Computed values

crystal, space group, functional, result
zinc-blende Si0.5Ge0.5, F-43m, GFN1-xTB (tight binding), total-energy difference E − E_C2/m 9.89 meV per atom
ordered Cd0.5Zn0.5O, P3m1, LDA, V/N 13 A^3/atom